Calculations on NiAl15Sb12As4 (R3m) with HSE06 yield a calculated energy band gap of 0.0 eV.
With an optimally tuned hybrid with spin-orbit coupling, we obtain for Zn3(AsO4)2 (P21/c) a calculated energy band gap of 5.7 eV.